Relaxed structures from a DFT study of these cases:
- N on O's site with added H near the interface of amorphous SiO2 on amorphous InGaZnO4 (model 2)
- N on O's site near the interface of amorphous SiO2 on amorphous InGaZnO4 (model 2)

They can include metastable forms and reference structures, such as a clean host or a free molecule. Learned potentials proposed many of the starting structures, and made any amorphous part.

A periodic cell (Ga20HIn20NO149Si35Zn20, charge +4), relaxed in HSE06:
246
Lattice="11 0 0 0 11 0 0 0 26.7144" pbc="T T T"
O 6.959 1.47 0.143
In 8.385 5.823 0.093
Zn 9.008 1.125 0.17
Zn 10.692 3.507 0.591
O 7.204 3.977 0.561
O 6.644 6.933 0.686
Zn 5.835 0.16 0.866
O 6.742 9.476 0.897
O 9.736 10.49 0.917
Ga 2.531 10.5 1.031
Zn 2.721 7.579 1.138
O 9.741 7.735 1.187
Zn 2.343 2.545 1.698
O 3.945 6.268 1.748
O 9.528 2.357 1.787
O 1.501 9.126 1.783
O 4.209 10.978 1.772
O 0.98 4.035 2.027
O 1.602 0.821 2.107
O 9.048 5.308 2.073
In 8.498 9.146 2.126
Zn 10.717 6.513 2.292
Zn 10.557 0.667 2.357
In 7.884 3.422 2.534
In 5.731 6.641 2.569
O 3.462 3.288 3.034
O 1.461 6.781 2.988
In 2.824 5.223 3.18
O 6.598 1.986 3.335
O 7.449 7.628 3.403
Ga 4.541 10.227 3.442
O 8.969 10.7 3.454
Ga 1.682 8.533 3.59
O 6.744 5.06 3.655
In 0.03 3.481 3.764
Ga 8.473 5.971 3.78
O 3.557 8.708 3.777
O 6.317 10.166 3.853
Zn 4.804 2.344 4.028
Zn 1.892 0.678 4.119
Ga 7.451 0.595 4.189
O 0.174 1.534 4.295
O 9.125 3.978 4.351
O 10.023 6.729 4.371
O 3.807 0.572 4.491
O 4.411 6.192 4.508
O 0.94 9.889 4.626
O 1.488 4.561 5.098
Zn 6.879 8.633 5.107
Zn 10.067 10.985 5.12
Ga 5.748 5.09 5.327
Ga 3.721 7.63 5.537
O 8.517 1.205 5.59
O 4.577 3.598 5.619
O 1.813 7.673 5.617
In 0.251 6.267 5.962
Ga 2.77 3.573 6.083
O 6.681 6.722 6.145
O 5.011 8.924 6.06
O 8.305 9.481 6.137
In 8.899 3.121 6.302
O 6.01 0.988 6.471
O 2.447 1.758 6.473
O 7.021 4.203 6.474
Ga 1.117 9.358 6.47
In 4.253 10.976 6.49
O 9.583 5.233 6.927
O 10.957 10.827 6.909
Zn 7.702 0.288 7.198
Ga 0.814 1.376 7.342
O 10.75 2.851 7.29
Ga 7.826 5.803 7.266
O 3.924 6.661 7.26
O 2.679 9.817 7.325
Zn 6.063 2.704 7.393
Zn 5.594 7.654 7.54
O 10.933 8.216 7.511
Ga 9.151 8.812 7.567
O 2.801 4.017 7.877
O 7.941 2.244 8.163
Zn 10.801 4.432 8.35
Ga 2.887 5.772 8.446
O 1.002 5.976 8.378
O 8.525 7.289 8.414
Zn 3.229 2.218 8.538
O 4.337 0.521 8.694
O 8.39 10.104 8.756
O 6.973 5.503 8.954
O 1.548 1.322 9.055
O 5.479 8.675 9.116
O 5.218 3.042 9.234
In 3.581 9.541 9.163
Ga 0.551 7.614 9.319
Ga 8.507 2.672 9.829
O 2.493 7.67 9.752
O 9.394 4.399 9.916
Ga 5.694 4.683 9.926
Ga 8.541 6.134 9.923
Zn 9.831 10.677 9.951
O 0.221 9.317 10.129
O 3.904 5.381 10.165
In 7.121 9.143 10.207
O 9.919 1.581 10.253
In 5.176 1.23 10.447
Ga 0.698 2.006 10.495
O 10.448 6.764 10.728
O 1.371 3.716 10.767
O 7.22 2.086 11.136
O 3.389 10.379 11.08
O 7.859 7.345 11.185
Zn 10.931 4.9 11.299
Ga 3.305 7.031 11.342
Ga 3.123 4.098 11.43
O 3.586 2.219 11.497
O 6.704 4.852 11.507
O 8.74 9.916 11.53
O 6.055 10.572 11.451
In 1.438 9.942 11.649
O 4.986 7.67 11.911
O 0.905 0.955 11.979
In 9.559 8.137 12.315
O 2.402 5.699 12.395
In 7.692 0.492 12.475
Zn 6.242 3.322 12.6
O 2.534 8.3 12.571
In 6.537 6.545 12.685
In 4.413 9.541 12.697
O 4.505 4.211 12.79
O 10.481 4.026 12.977
In 2.422 1.652 13.138
O 0.184 9.222 13.324
Zn 1.318 7.1 13.537
O 10.44 6.567 13.72
O 6.367 1.8 13.761
O 7.985 7.728 13.839
O 2.334 10.712 13.894
Si 9.899 5.068 13.974
O 8.259 4.876 14.121
O 8.601 0.294 14.249
In 3.562 5.207 14.236
O 5.415 10.402 14.243
O 2.374 3.209 14.532
O 5.431 6.376 14.529
Si 1.038 9.974 14.532
Si 5.583 0.869 14.819
H 7.888 5.285 14.911
O 4.154 1.54 15.216
O 0.047 0.005 15.275
O 2.255 6.458 15.252
Si 8.158 7.972 15.43
Si 9.471 10.708 15.408
O 1.493 8.873 15.613
O 9.214 9.134 15.713
Si 3.219 2.706 15.826
N 10.33 4.703 15.847
O 4.079 8.285 15.758
Si 5.376 7.332 15.857
O 10.956 3.731 16.111
Si 2.57 7.807 16.136
O 6.691 8.234 16.057
O 4.114 4.063 16.166
O 8.675 6.627 16.241
O 6.372 0.895 16.296
O 9.001 0.45 16.816
Si 7.648 1.127 17.144
O 2.358 2.228 17.051
O 5.189 6.299 17.088
Si 9.479 5.695 17.266
Si 4.789 4.8 17.489
O 2.463 7.608 17.704
O 6.109 3.97 17.841
O 8.616 4.527 17.918
O 0.458 0.891 18.294
O 7.715 2.103 18.346
O 10.47 6.392 18.267
Si 1.744 1.876 18.507
Si 7.447 3.69 18.678
O 3.731 4.749 18.664
O 1.277 3.249 19.207
Si 2.591 7.963 19.284
O 9.859 9.805 19.291
O 2.893 1.108 19.353
O 3.052 9.479 19.523
Si 10.777 0.136 19.569
Si 10.869 6.645 19.872
O 1.155 7.593 19.903
O 3.669 7.008 19.978
O 7.405 3.896 20.235
Si 3.801 5.423 20.161
O 9.826 1.199 20.346
Si 2.619 10.822 20.325
O 0.098 5.183 20.514
O 1.024 10.743 20.523
Si 1.213 3.997 20.648
O 9.698 7.5 20.563
Si 9.291 9.064 20.669
O 5.249 5.2 20.751
O 2.619 4.727 20.984
O 7.698 9.127 20.952
Si 6.459 4.442 21.468
O 3.321 0.015 21.738
Si 9.342 0.666 21.814
O 0.96 2.86 21.752
O 9.852 10.081 21.84
O 7.726 0.595 21.878
O 5.599 9.931 22.206
Si 7.188 10.072 22.203
O 5.844 3.193 22.264
O 7.277 5.488 22.321
O 9.988 1.6 22.94
Si 4.377 10.704 22.916
Si 0.434 2.298 23.174
O 8.733 7.453 23.347
O 9.583 5.043 23.414
O 4.971 1.059 23.558
Si 8.225 5.926 23.555
Si 5.318 2.622 23.669
O 7.801 9.791 23.675
O 1.345 1.239 24.006
O 3.723 9.818 24.087
O 3.938 3.338 24.178
O 0.451 3.518 24.204
O 0.915 6.022 24.26
Si 8.812 8.713 24.36
Si 10.747 4.924 24.5
O 3.233 7.301 24.736
O 6.471 2.912 24.772
O 10.265 9.184 24.789
O 7.536 5.696 24.959
Si 3.949 8.68 25.212
Si 2.059 6.365 25.345
O 5.548 8.44 25.364
Si 1.172 1.28 25.631
Si 3.442 3.518 25.702
O 8.105 8.263 25.771
O 2.74 4.955 25.894
O 10.212 4.927 26.05
O 10.755 1.844 26.168
O 2.354 2.362 26.244
O 1.484 10.817 26.232
Si 6.348 2.938 26.387
Si 6.667 8.281 26.491
O 1.331 7.161 26.551
O 4.732 3.173 26.669
In 0.001 8.998 26.688
O 3.475 9.099 26.696

A periodic cell (Ga20HIn20NO149Si35Zn20, charge +4), relaxed in HSE06:
246
Lattice="11 0 0 0 11 0 0 0 26.7144" pbc="T T T"
O 1.329 6.788 0.085
O 3.63 9.06 0.063
In 10.963 9.122 0.065
Zn 8.988 1.166 0.164
O 6.973 1.297 0.223
Zn 10.791 3.418 0.483
O 7.26 3.793 0.529
O 6.584 6.755 0.678
O 6.835 9.366 0.772
O 9.696 10.573 0.916
Zn 5.866 10.994 1.046
Zn 2.822 7.624 1.093
Ga 2.628 10.465 1.075
O 9.941 7.939 1.475
Zn 10.985 6.309 1.574
Zn 2.51 2.511 1.655
O 1.542 9.056 1.723
O 9.65 2.423 1.801
O 3.86 6.225 1.758
O 1.094 4.097 1.874
O 9.093 5.42 1.894
O 4.241 10.86 1.928
O 1.652 0.819 2.04
In 8.481 9.254 2.164
Zn 10.58 0.662 2.365
In 8.007 3.509 2.588
In 5.641 6.682 2.583
O 3.549 3.29 3.025
In 2.816 5.212 3.195
O 6.689 2.106 3.334
O 1.091 6.689 3.298
O 7.335 7.779 3.267
Ga 8.463 6.264 3.436
Ga 1.595 8.522 3.528
O 9.029 10.767 3.472
In 0.14 3.371 3.556
O 6.839 5.171 3.575
O 3.472 8.585 3.645
Ga 4.593 10.103 3.7
O 6.441 10.259 3.699
Zn 1.98 0.606 4.041
Zn 4.896 2.364 4.013
Ga 7.478 0.71 4.243
O 0.318 1.511 4.25
O 9.377 4.076 4.249
O 3.849 0.631 4.482
O 4.442 6.218 4.505
O 0.971 9.867 4.603
O 1.685 4.498 4.938
O 9.344 6.897 4.912
Zn 10.144 0.027 5.094
Zn 6.898 8.778 5.182
Ga 5.932 5.254 5.318
In 0.329 6.237 5.304
O 8.688 1.355 5.479
Ga 3.745 7.725 5.511
O 4.826 3.714 5.719
O 1.78 7.703 5.75
O 4.92 9.21 5.651
Ga 2.976 3.67 6.064
O 6.67 6.917 6.07
O 6.164 1.095 6.24
In 9.187 3.227 6.249
O 8.331 9.63 6.3
O 7.418 4.507 6.363
In 4.325 0.217 6.52
Ga 8.427 6.179 6.478
O 2.677 1.9 6.564
Ga 1.17 9.382 6.561
O 10.126 5.29 6.745
O 0.063 10.912 6.814
Zn 7.865 0.427 7.133
Zn 6.343 2.864 7.186
O 10.995 2.891 7.228
O 3.913 6.903 7.234
Ga 0.991 1.382 7.284
O 2.729 10.051 7.317
O 2.667 4.304 7.791
Zn 5.705 7.402 7.797
Ga 9.198 8.942 7.753
O 8.178 2.234 7.936
Zn 0.533 4.56 7.929
O 0.01 8.563 7.92
O 8.556 7.195 8.087
Ga 2.863 6.087 8.454
O 4.464 0.883 8.646
Zn 3.151 2.452 8.697
O 1.056 6.188 8.865
O 5.471 9.019 8.853
O 8.424 10.079 9.021
O 1.546 1.397 9.058
O 6.253 6.019 9.114
O 6.237 3.25 9.188
In 3.622 9.936 9.19
Ga 7.992 6.225 9.562
Ga 0.642 7.95 9.612
Ga 8.218 2.881 9.687
O 2.526 8.205 9.858
Ga 5.348 4.682 10.032
O 8.919 4.68 9.955
O 9.725 1.84 10.13
O 3.698 5.738 10.121
Ga 0.486 2.188 10.309
In 6.912 9.259 10.259
Zn 9.635 10.942 10.304
In 5.383 1.599 10.377
O 3.963 3.205 10.405
O 1.047 3.928 10.598
Zn 10.69 5.255 10.592
O 0.018 9.549 10.656
O 7.914 7.498 10.964
O 3.435 10.836 11.101
O 10.863 7.046 11.15
O 7.305 2.218 11.337
Ga 2.724 4.329 11.326
Ga 3.423 7.347 11.303
O 6.028 10.817 11.36
O 0.821 1.25 11.811
O 5.965 4.887 11.79
O 5.173 8.005 11.764
In 1.551 10.325 11.82
O 8.638 10.217 11.961
In 9.628 8.395 12.153
O 2.592 6.01 12.37
In 6.572 6.65 12.585
O 2.699 8.65 12.609
In 4.484 9.832 12.629
In 7.42 0.607 12.786
Zn 6.974 3.567 12.78
O 2.86 3.502 12.995
O 10.433 3.252 13.432
Zn 1.379 7.252 13.385
In 1.225 2.185 13.548
O 8.184 7.519 13.619
O 0.114 8.788 13.738
O 8.178 4.683 13.794
O 6.271 2.055 13.853
O 10.633 5.866 13.944
O 1.631 10.983 13.895
Si 9.721 4.473 14.088
O 5.617 10.646 14.134
In 3.342 5.079 14.211
O 5.207 6.196 14.292
H 10.33 6.504 14.606
Si 0.823 9.894 14.757
Si 5.445 1.088 14.88
O 3.91 1.531 15.059
O 8.492 1.055 15.225
O 2.207 6.577 15.165
Si 8.175 7.888 15.193
O 8.675 9.392 15.216
O 1.651 2.946 15.36
Si 5.306 7.07 15.674
O 4.177 8.216 15.689
O 10.792 10.744 15.678
O 6.72 7.786 15.811
O 1.716 9.08 15.805
Si 9.229 10.717 15.895
Si 3.018 2.501 16.005
N 9.923 4.409 16.03
O 3.895 3.94 16.088
O 9.159 6.927 16.081
Si 2.655 7.829 16.127
O 6.13 1.114 16.362
O 10.344 3.415 16.527
Si 7.687 1.268 16.718
O 5.092 6.082 16.916
Si 9.377 5.795 17.216
O 8.507 10.986 17.331
O 2.83 1.861 17.431
Si 4.612 4.639 17.407
O 8.057 2.537 17.61
O 2.615 7.503 17.685
O 5.859 3.747 17.826
O 8.079 5.124 17.842
O 10.467 6.191 18.28
O 0.595 0.685 18.418
Si 7.353 3.764 18.4
O 3.585 4.72 18.611
Si 1.88 1.666 18.71
O 1.327 3.083 19.24
Si 2.653 7.814 19.275
O 9.927 9.594 19.368
O 3.055 9.337 19.565
Si 10.823 10.935 19.645
O 2.903 0.985 19.751
O 1.2 7.403 19.83
Si 10.904 6.471 19.857
O 7.404 3.649 19.992
O 3.714 6.881 20.037
Si 3.809 5.282 20.133
O 9.852 0.993 20.409
O 0.142 5.026 20.533
Si 2.602 10.584 20.493
O 5.276 4.958 20.636
O 9.767 7.314 20.619
Si 1.26 3.854 20.661
Si 9.34 8.871 20.734
O 1.009 10.494 20.661
O 2.667 4.579 21.013
O 7.747 8.913 21.042
Si 6.558 4.243 21.273
O 0.984 2.729 21.778
Si 9.374 0.476 21.878
O 9.863 9.885 21.937
O 3.284 10.648 21.917
O 7.762 0.386 22.008
O 7.445 5.332 22.03
O 6.031 3.072 22.247
O 5.656 9.7 22.313
Si 7.246 9.852 22.291
O 10.02 1.444 22.989
Si 4.452 10.521 22.985
Si 0.457 2.165 23.185
O 9.636 4.856 23.34
O 8.828 7.246 23.335
Si 8.257 5.723 23.369
O 5.044 0.933 23.472
Si 5.445 2.477 23.613
O 7.827 9.538 23.786
O 1.384 1.109 24.011
O 4.066 3.206 24.137
O 0.497 3.396 24.225
O 3.819 9.746 24.242
O 0.922 5.92 24.355
Si 8.872 8.459 24.396
Si 10.761 4.797 24.463
O 7.433 5.431 24.697
O 6.549 2.675 24.792
O 3.151 7.241 24.937
O 10.301 8.967 24.872
O 5.595 8.2 25.349
Si 4.021 8.564 25.29
Si 2.059 6.174 25.467
Si 1.227 1.156 25.626
Si 3.527 3.35 25.642
O 8.175 7.874 25.797
O 2.818 4.775 25.862
O 10.152 4.826 25.998
O 10.815 1.737 26.166
O 2.433 2.213 26.208
O 1.529 10.696 26.256
Si 6.377 2.73 26.397
Si 6.715 8.098 26.483
In 8.191 5.569 26.575
O 4.775 3.015 26.665

A periodic cell (Ga20HIn20NO149Si35Zn20, charge +4, net moment 2 μB), relaxed in HSE06:
246
Lattice="11 0 0 0 11 0 0 0 26.7144" pbc="T T T"
O 1.323 6.79 0.086
O 3.627 9.057 0.066
In 10.96 9.116 0.066
Zn 8.983 1.162 0.163
O 6.967 1.294 0.22
Zn 10.786 3.416 0.483
O 7.255 3.788 0.526
O 6.579 6.752 0.679
O 6.831 9.363 0.772
O 9.692 10.57 0.914
Zn 5.862 10.991 1.045
Zn 2.817 7.621 1.095
Ga 2.624 10.463 1.075
O 9.937 7.936 1.479
Zn 10.981 6.306 1.574
Zn 2.505 2.509 1.656
O 1.538 9.055 1.724
O 9.646 2.42 1.801
O 3.856 6.222 1.758
O 1.089 4.096 1.875
O 9.088 5.417 1.893
O 4.237 10.86 1.928
O 1.647 0.817 2.041
In 8.476 9.253 2.165
Zn 10.578 0.659 2.363
In 8.005 3.508 2.586
In 5.637 6.681 2.584
O 3.545 3.287 3.026
In 2.813 5.209 3.195
O 6.687 2.105 3.333
O 1.09 6.688 3.297
O 7.331 7.778 3.267
Ga 8.459 6.264 3.433
Ga 1.595 8.521 3.529
O 9.03 10.766 3.471
In 0.138 3.369 3.558
O 6.837 5.171 3.575
O 3.472 8.583 3.642
Ga 4.591 10.102 3.7
O 6.441 10.26 3.697
Zn 1.979 0.605 4.042
Zn 4.895 2.363 4.013
Ga 7.479 0.709 4.239
O 9.374 4.073 4.248
O 0.317 1.51 4.252
O 3.848 0.631 4.482
O 4.44 6.216 4.504
O 0.971 9.865 4.604
O 1.683 4.497 4.939
O 9.342 6.895 4.909
Zn 10.143 0.026 5.095
Zn 6.898 8.777 5.182
Ga 5.931 5.253 5.318
In 0.328 6.238 5.302
O 8.687 1.353 5.478
Ga 3.746 7.724 5.511
O 4.919 9.211 5.649
O 4.825 3.714 5.719
O 1.782 7.702 5.749
Ga 2.976 3.669 6.064
O 6.669 6.917 6.07
O 6.164 1.096 6.24
In 9.187 3.226 6.248
O 8.333 9.63 6.297
O 7.417 4.507 6.363
In 4.325 0.219 6.52
Ga 8.426 6.178 6.476
O 2.678 1.9 6.566
Ga 1.172 9.381 6.561
O 10.127 5.29 6.742
O 0.063 10.91 6.816
Zn 7.864 0.425 7.132
Zn 6.344 2.864 7.185
O 10.996 2.888 7.225
O 3.914 6.902 7.234
Ga 0.992 1.379 7.286
O 2.73 10.053 7.317
O 2.666 4.304 7.791
Zn 5.707 7.401 7.799
Ga 9.2 8.942 7.75
O 8.179 2.234 7.934
Zn 0.535 4.558 7.92
O 0.012 8.556 7.915
O 8.559 7.195 8.084
Ga 2.865 6.087 8.456
O 4.468 0.887 8.646
Zn 3.155 2.454 8.698
O 1.054 6.179 8.873
O 5.476 9.02 8.85
O 8.424 10.079 9.016
O 1.549 1.399 9.06
O 6.26 6.022 9.118
O 6.245 3.254 9.19
In 3.627 9.937 9.188
Ga 8.001 6.226 9.561
Ga 0.644 7.951 9.61
Ga 8.224 2.885 9.685
O 2.53 8.2 9.848
Ga 5.358 4.685 10.037
O 8.932 4.683 9.95
O 9.727 1.841 10.124
O 3.707 5.739 10.118
Ga 0.487 2.184 10.311
In 6.914 9.261 10.261
Zn 9.635 10.942 10.299
In 5.392 1.604 10.374
O 3.971 3.207 10.406
O 1.054 3.919 10.615
Zn 10.709 5.261 10.576
O 0.017 9.546 10.643
O 7.924 7.499 10.963
O 3.432 10.835 11.097
O 10.879 7.046 11.16
O 7.314 2.226 11.341
Ga 2.733 4.327 11.33
Ga 3.433 7.347 11.296
O 6.029 10.824 11.356
O 0.796 1.232 11.813
O 5.984 4.889 11.796
O 5.181 8.015 11.755
In 1.55 10.312 11.809
O 8.636 10.214 11.954
In 9.63 8.394 12.154
O 2.605 6.005 12.365
In 6.575 6.662 12.582
O 2.708 8.641 12.597
In 4.482 9.84 12.629
In 7.424 0.609 12.783
Zn 6.996 3.573 12.793
O 2.877 3.5 13
Zn 1.376 7.247 13.365
In 1.253 2.171 13.532
O 10.47 3.27 13.465
O 8.176 7.539 13.621
O 0.132 8.812 13.711
O 8.207 4.685 13.808
O 6.285 2.059 13.861
O 10.631 5.903 13.937
O 1.692 10.972 13.879
Si 9.752 4.497 14.093
O 5.633 10.647 14.126
In 3.356 5.087 14.208
O 5.216 6.207 14.289
H 10.376 6.5 14.655
Si 0.849 9.905 14.737
Si 5.467 1.085 14.887
O 3.934 1.525 15.076
O 2.208 6.582 15.149
O 8.505 1.054 15.214
Si 8.176 7.888 15.2
O 8.718 9.377 15.252
O 1.646 2.881 15.36
O 10.817 10.783 15.63
Si 5.308 7.08 15.674
O 4.174 8.221 15.685
O 6.718 7.804 15.816
O 1.708 9.079 15.804
Si 9.26 10.728 15.888
Si 3.022 2.485 16.01
O 3.87 3.946 16.085
N 9.963 4.438 16.074
O 9.141 6.897 16.075
Si 2.652 7.829 16.118
O 6.158 1.095 16.365
O 10.447 3.445 16.595
Si 7.713 1.277 16.715
O 5.089 6.081 16.907
Si 9.338 5.774 17.218
O 8.559 0.012 17.331
O 2.845 1.867 17.448
Si 4.596 4.642 17.402
O 8.052 2.551 17.61
O 2.613 7.498 17.675
O 5.833 3.735 17.817
O 8.036 5.142 17.87
O 10.428 6.179 18.281
O 0.596 0.685 18.419
Si 7.326 3.764 18.399
O 3.574 4.734 18.609
Si 1.881 1.668 18.716
O 1.317 3.084 19.24
Si 2.635 7.814 19.264
O 9.92 9.595 19.368
O 3.032 9.34 19.549
Si 10.816 10.938 19.643
O 2.895 0.987 19.766
Si 10.883 6.468 19.849
O 1.18 7.399 19.805
O 7.373 3.637 19.991
O 3.695 6.891 20.04
Si 3.798 5.293 20.133
O 9.843 0.995 20.407
O 0.131 5.026 20.53
Si 2.59 10.58 20.493
O 5.265 4.973 20.639
O 9.757 7.316 20.622
Si 1.252 3.857 20.661
Si 9.333 8.873 20.734
O 0.997 10.497 20.664
O 2.657 4.583 21.012
O 7.741 8.916 21.043
Si 6.541 4.243 21.271
O 0.978 2.732 21.779
Si 9.367 0.478 21.877
O 9.855 9.887 21.937
O 3.275 10.622 21.916
O 7.756 0.389 22.013
O 7.441 5.324 22.027
O 6.008 3.076 22.247
O 5.654 9.698 22.32
Si 7.242 9.853 22.296
O 10.015 1.445 22.988
Si 4.443 10.515 22.985
Si 0.453 2.166 23.185
O 9.632 4.854 23.34
O 8.818 7.242 23.334
Si 8.25 5.718 23.366
O 5.024 0.935 23.466
Si 5.428 2.476 23.612
O 7.825 9.537 23.79
O 1.379 1.109 24.011
O 4.052 3.207 24.14
O 0.493 3.395 24.227
O 3.814 9.745 24.248
O 0.917 5.919 24.356
Si 8.868 8.454 24.397
Si 10.756 4.795 24.463
O 7.427 5.425 24.694
O 6.535 2.669 24.789
O 3.147 7.238 24.94
O 10.298 8.957 24.872
Si 4.016 8.562 25.293
O 5.591 8.197 25.35
Si 2.053 6.174 25.469
Si 1.221 1.154 25.626
Si 3.519 3.35 25.647
O 8.171 7.868 25.798
O 2.809 4.774 25.869
O 10.147 4.824 25.998
O 10.808 1.734 26.166
O 2.426 2.212 26.211
O 1.524 10.694 26.257
Si 6.37 2.727 26.395
Si 6.711 8.095 26.484
In 8.184 5.565 26.572
O 4.768 3.013 26.667
